hafnium dioxide (Pca21), carbon substituting for oxygen, at the 4a Wyckoff position with 4 Hf + 3 O neighbours, average distance 2.33 Å; r²SCAN with HSE06 band edges (remark: an unsure finite-size correction; the host's gap may be too narrow); trap level Et − Ev (+6/+4): 2.04 eV; trap depth Ec − Et (+6/+4): 4.05 eV
otherwise H-passivated Si(001)-2×1 surface with non-rebonded SB steps, reaction Si2H6(g) → Si2H5* + H* (dissociative adsorption) at two neighbouring atoms of a step's edge (bare Si and bare Si), surface supercell of 4.73 nm²; r²SCAN+rVV10 (remark: not checked against measurements); reactant adsorption energy (negative if bound): -0.38 eV; reaction energy relative to the separated reactants: -2.46 eV
α-cristobalite SiO2(101) with 4.9 single silanols per nm², N atom (in C6H19GaN3; bonded to 2 C and Ga; accepting an H bond from O) of reacted Ga(NMe2)3 (turned into C6H19GaN3 (with H from the slab, on O)), coverage 0.61 per nm²; r²SCAN+rVV10 (remark: other products may be lower); length of the shortest nitrogen–carbon bond: 1.46 angstrom; maximum N–C bond length: 1.47 angstrom; d_N-Ga: 1.91 angstrom; accepted H-bond length (H···acceptor, O donor): 1.46 angstrom; height above the topmost non-hydrogen atom of the adsorbate-free surface: 1.9 angstrom
amorphous indium gallium zinc oxide with an atomic ratio of In:Ga:Zn = 2:3:1, In atom (bonded to 5 O at 2.09 to 2.23 Å), undefected host, quenched structure no. 1; HSE06 on r²SCAN geometries (remark: such values missed their lab check, which had only other elements; a learned potential made the glass); ¹¹⁵In quadrupolar coupling constant C_Q: -199 MHz
nitrided SiO2 on the polar faces of 4H-SiC, Si atom (bonded to 4 C at 1.84 to 1.98 Å; 0.8 Å into the 4H-SiC from the interface at the Si face (0001) of 4H-SiC) in a stack; r²SCAN ΔSCF on HSE06 geometries (remark: atoms' shifts narrowly missed their lab check; one small model of the interface; the frozen core made Si's shifts 12% too large in test molecules); Si 2p core-electron binding energy shift (ΔCEBE), with the 4H-SiC interior average set to zero: 0.02 eV
amorphous oxide of Ga and Zn in the atomic ratio 1:2, H on metal at interstitial H (charge -1); LAK on r²SCAN geometries (remark: such values missed their lab check, which had only other elements; a learned potential made the glass; some sites include a lasting rearrangement of the glass; most sites probably have a lower form); unsigned quadrupolar coupling C_Q of the ²H nucleus, average of 8 sites: 0.061 MHz; minimum magnitude of the ²H quadrupolar coupling constant C_Q over 8 sites: 0.042 MHz; maximum magnitude of the ²H quadrupolar coupling constant C_Q over 8 sites: 0.083 MHz; 1σ variation over 8 sites in the unsigned ²H NMR quadrupolar coupling C_Q: 0.011 MHz
Pt + Pt system (two neutral atoms in free space), lowest state identified, atoms colliding head-on, vs. initial relative kinetic energy; scalar-relativistic ωB97M-V (remark: not checked against measurements; lacks spin-orbit coupling, which matters here); closest-approach distance at 1 eV: 1.909 angstrom; closest-approach distance at 3 eV: 1.842 angstrom; closest-approach distance at 10 eV: 1.695 angstrom; closest-approach distance at 30 eV: 1.502 angstrom; closest-approach distance at 100 eV: 1.253 angstrom
a 2-atom Al cluster on a free monolayer of MoS2, with one top S in 16 missing, lowest form found, unreacted with the surface; PBEsol (remark: the same calculation in r2SCAN+rVV10 missed its lab check; the flat form isn't level); per-atom energy with the bulk metal as zero: 0.55 eV; cohesive energy per atom of the adsorbed cluster, including its bonding to the surface, vs. free atoms (positive = bound): 3.26 eV
isolated neutral I–Hg atom pair, energies in the center-of-mass system, classical scattering by the repulsive branch of the lowest state identified; scalar-relativistic CCSD(T) (remark: not checked against measurements); MTCS at 100 eV: 6.00 Å²; MTCS at 300 eV: 3.98 Å²; MTCS at 1000 eV: 2.32 Å²; MTCS at 3000 eV: 1.29 Å²
the aqueous cleavage of the Ge-O bond of GeH(GeH3)2-OH (a cluster model of germanium) by HF2⁻, 3 further explicit waters, etchant at 1 mol/L, associative path; ωB97M-V/SMD//B3LYP-D4 (remark: this method missed its lab check); Gibbs free energy of activation ΔG‡ at 25 °C for the greatest climb from the reactants or any previously reached minimum: 49.3 kJ mol⁻¹; log₁₀(k_TST/s⁻¹) per bond (25 °C, [etchant] = 1 M): 4.2; log_10 of the per-bond second-order Eyring rate constant (M⁻¹ s⁻¹) at 25 °C in the dilute limit: 4.2
unimolecular decomposition of AlClBr2(g) to AlClBr(g) and Br(g); CCSD(T)//ωB97X-D3(BJ) (remark: not checked against measurements); ΔE_diss(0 K): 4.22 eV
Si–O bond-breaking step in the wet etching of SiO2 (modeled by the Si(OSiH3)(OH)2-OSiH3 cluster) by aqueous HF with acetic acid, 3 additional explicit water molecules, 1 M preassociated etchant, associative pathway; PBE0-D3(BJ)/SMD//B3LYP-D4 (remark: this method missed its lab check); Gibbs free energy of activation ΔG‡ at 25 °C for the greatest climb from the reactants or any previously reached minimum: 56.5 kJ mol⁻¹; log10 of the Eyring rate constant per bond (s⁻¹) at 25 °C and 1 M preassociated etchant: 2.9
amorphous InGaZnO4 (a-InGaZnO4), O atom (bonded to 3 In and 1 Zn; 3.48 Å from the defect) at an O vacancy holding one H (charge -1; as H on metal; the missing O was bonded to 2 In and 1 Zn; nearest metals In at 1.9 Å, Zn at 2.2 Å, In at 2.2 Å, Ga at 3.3 Å and Ga at 3.6 Å); r2SCAN (remark: such values missed their lab check; a learned potential made the glass; it may ionize in a larger cell; metals trap two of the electrons, and in HSE06 such forms are almost never as stable as charge +1; includes a lasting rearrangement of the glass); ¹⁷O C_Q: -2.47 MHz; EFG tensor asymmetry: 0.85
an O vacancy with added N near the interface of amorphous HfO2 on amorphous In2O3, 0.0 Å into the amorphous HfO2 from interface 1; r2SCAN (remark: one site in one model; a metastable level in HSE06; the same calculation in HSE06 missed its lab check); (+1/0) charge transition level above the VBM of amorphous In2O3: 0.99 eV; (0/-1) charge transition level above the VBM of amorphous In2O3: 0.90 eV
bare (110) face of molybdenum, pyridine adsorbed, supercell area of 1.12 nm²; r²SCAN+rVV10; molecular adsorption energy (negative if bound): -3.17 eV
gaseous SeI3, name: selenium triiodide; ωB97M-V//ωB97X-D3(BJ); I 5p character of the added electron's orbital in the geometry-optimised anion: 72 %; Se 4p character of the added electron's orbital in the geometry-optimised anion: 24 %; rms radius of the added electron's orbital at the anion equilibrium geometry: 2.8 angstrom
boron nitride (F-43m), boron vacancy, charge -1, spin 1, about Cs symmetry, nucleus: N with 4 B at 1.56 to 1.58 Å, 2.44 Å from the atom with the most spin, mean of 2 alike; PBEsol on HSE06 geometries (remark: not a gapped ground state in this method); isotropic ¹⁴N hfcc: 2.83 MHz; ¹⁴N dipolar HFCC A_dip (A∥ = A_iso + 2A_dip): 1.13 MHz; CQ(¹⁴N): 0.07 MHz; local spin population from Voronoi analysis: 0.036 electrons
amorphous indium gallium zinc oxide with an atomic ratio of In:Ga:Zn = 2:1:2, O atom (bonded to 1 In, 2 Ga and 1 Zn; to 1 In and 2 Ga without the defect; 2.07 Å from the defect) at interstitial H (charge -1; as a hydroxyl; nearest metals Zn at 2.3 Å, In at 2.5 Å, Zn at 2.5 Å, In at 2.6 Å and Ga at 2.7 Å); HSE06 on r²SCAN geometries (remark: such values missed their lab check; a learned potential made the glass; it may ionize in a larger cell; metals trap two of the electrons, and in HSE06 such forms are almost never as stable as charge +1; includes a lasting rearrangement of the glass); ¹⁷O C_Q: 4.21 MHz
3C-SiC (F-43m) with In on 3.12% of the C sites (1.5×10²¹ cm⁻³), periodic array of neutral dopants, at the undoped r2SCAN lattice, no spin-orbit coupling; HSE06 on r²SCAN geometries (remark: not checked against measurements); calculated mean energy of the second-lowest minority-spin impurity band in the gap (above the valence band edge): 2.24 eV; calculated bottom of the second-lowest minority-spin impurity band in the gap (above the valence band edge): 2.05 eV; calculated top of the second-lowest minority-spin impurity band in the gap (above the valence band edge): 2.42 eV; filling of the second-lowest minority-spin impurity band in the gap: 50 %; share on In of the second-lowest minority-spin impurity band in the gap: 31 %; percentage of the second-lowest-energy minority-spin dopant-induced gap band residing on atoms next to indium: 26 %
wurtzite Al0.67Sc0.33N with B on 16.7% of the cation sites, (0001) film at -3% biaxial strain, one quasi-random Al24Sc16B8N48 cell; r²SCAN+rVV10; volume/cation: 21.10 Å³; c/a ratio: 1.602; mean dimensionless internal parameter, u: 0.3963; σin-plane, mean (+ tensile, − compressive): -9.3 GPa
a-Al2O3 on a-InGaZn4O7, Al atom (bonded to 5 O at 1.83 to 1.94 Å; 3.7 Å from the defect's centre; 3.6 Å into the amorphous Al2O3 from the interface) at an O vacancy with added 2 H (charge +2; 0.1 Å into the amorphous Al2O3 from the interface) in a stack; PBEsol ΔSCF on HSE06 geometries (remark: atoms' shifts narrowly missed their lab check; one small model of the interface; includes a wider rearrangement of the stack; atoms move off their sites; the frozen core made Al's shifts 12% off in test molecules); Al 2p XPS peak shift toward higher binding energy from the average position inside the amorphous Al2O3 before the defect is introduced: 1.44 eV; initial-state part of ΔEB(Al 2p) w.r.t. the mean EB of interior sites in amorphous Al2O3 with the defect absent: 1.49 eV; total minus initial-state Al 2p BE shift, both measured from the mean line inside the amorphous Al2O3 with the defect absent: -0.05 eV
dissociation of InOF⁻ into InF⁻ and O in the gas phase; ωB97M-V//ωB97X-D3(BJ) (remark: not checked against measurements); dissociation energy D_0: 3.75 eV
β-phase Ga2O3 (C2/m) doped on Ga sites to Sn/(Sn + Ga) = 2.5 at.% (9.5×10²⁰ Sn atoms/cm³), neutral dopant in a periodic supercell, site coordinated by 6 O, undoped r2SCAN lattice parameters, without SOC; HSE06 on r²SCAN geometries (remark: not checked against measurements); Ω_cell × rms electron–dopant matrix element Mkk′ for k and k′ 0.67 Å⁻¹ apart at 1.19 eV from the band edge: 100 eV Å³
high-temperature Ir2LaSi2, geometry optimized at the r²SCAN level; LAK + Boltzmann transport with a constant relaxation time (remark: the same calculation in r2SCAN missed its lab check on Hall coefficients for a constant mean free path; so anisotropic that a polycrystal's value can lie far from the mean); ordinary Hall effect (OHE) coefficient in a weak a-axis magnetic field at 295 K (negative for electrons): 6.53 ×10⁻¹⁰ m³/C; ordinary part of the weak-field Hall coefficient at 295 K for H//c (RH < 0 if electron-like): -0.073 ×10⁻¹⁰ m³/C; orientationally averaged weak-field ordinary Hall coefficient at 295 K: 4.33 ×10⁻¹⁰ m³/C
the reaction HCN* → CH* + N* on Co/Si-terminated CoSi(100); RPBE//rev-vdW-DF2 (remark: not checked against measurements); ΔrE for separately adsorbed species: 0.36 eV
reaction NH2OH + Si(OH)3(CH2SiH3) → SiH3(CH3) + Si(OH)3(ONH2) in aqueous solution, in pure water, 1 M undissociated molecules, continuum solvation only; DLPNO-CCSD(T)/CBS//B3LYP-D4 plus ωB97M-V/SMD solvation (remark: checked against only a few measurements); G(products) − G(reactants) at 25 °C: -83.2 kJ mol⁻¹
amorphous Si3N4 with 4.3 NH2 and 4.3 NH per 100 Å² of surface, tetrakis(dimethylamido)hafnium adsorbed on a full inhibitor layer of trichloro(propyl)silane (bound by Si(nPr)Cl3 + H* → SiC3H7Cl2* + HCl; 2.6 per nm²), supercell area 1.16 nm², p_gas = 10 Pa; transition-state theory on r²SCAN+rVV10 (remark: not checked against measurements; one patch of a glass that a learned potential made; the slab has a lower form; with estimated vibrations); lg θeq for molecular adsorption at 250 °C, with no reactions considered: -8.5
InP (F-43m) with C on 6.25% of the In sites (1.2×10²¹ cm⁻³), periodic array of neutral dopants, at the undoped r2SCAN+rVV10 lattice, site symmetry 3m, no spin-orbit coupling; HSE06 on r²SCAN geometries (remark: not checked against measurements; another form is close in energy, and other methods may prefer it; the valence band edge is ill-defined); minority-spin VB edge shift (doped − undoped), lowest split level: -0.053 eV; spectral weight of the lowest minority-spin level formed by the splitting of the top of the valence band: 55 %; minority-spin VB edge shift (doped − undoped), second-lowest split level: 0.188 eV; spectral weight of the next-to-lowest minority-spin level formed by the splitting of the top of the valence band: 18 %; shift on doping of the third-lowest level into which the valence band edge splits (minority spin): 1.515 eV; spectral weight of the third-lowest level into which the valence band edge splits (minority spin): 8 %
Ru replacing one Si atom in the outermost atomic layer of the Si-terminated (112) surface of tetragonal WSi2, Ru displaced from the lattice site after relaxation; RPBE on rescaled rev-vdW-DF2 geometries (remark: the same calculation in rev-vdW-DF2 missed its lab check on pure metals); E_f(Ru_Si) with respect to solid Ru and Si: 1.08 eV; segregation energy ΔE_seg referenced to a like site 4.4 Å beneath the surface (negative values favour this site): -1.21 eV
the gas-phase reaction Zn(acac)2(PMe3) → Zn(acac)2 + PMe3, acac: acetylacetonato; a collision-limit estimate on ωB97M-V//PBE0-D3(BJ) (remark: not checked against measurements); log₁₀ of the upper-bound high-pressure-limit rate coefficient in s⁻¹ at 200 °C: 12.6
GaSe-type AlS monolayer on a polar α-In2Se3 monolayer, 2×2 on √3×√3 cells, rotated by 30°, the polar layer strained to fit, the polar layer's dipole towards GaSe-type AlS, which lies on its fourfold side; HSE06-D3(BJ) on r²SCAN+rVV10 geometries (remark: not checked against measurements); electrostatic potential step ΔV (upper minus lower vacuum): 1.403 V
O-vacancy defect near the interface of an amorphous SiO2 film on amorphous InGaZnO4 (model #2), 5.4 Å into the amorphous SiO2 from interface 1, total charge 0, reaction: Si-Si + H2O → Si-OH + H-Si; HISS + transition-state theory with a kT/h prefactor (remark: one path at one site in one model; may include a change elsewhere in the stack; not checked against measurements); lg(kf/s⁻¹), ZPE-corrected, at 125 °C: -19.4; lg(kf/s⁻¹), ZPE-corrected, at 400 °C: -6.0; log10 of the backward rate constant in s⁻¹, including ZPE correction, at 125 °C: -21.1; log10 of the backward rate constant in s⁻¹, including ZPE correction, at 400 °C: -7.0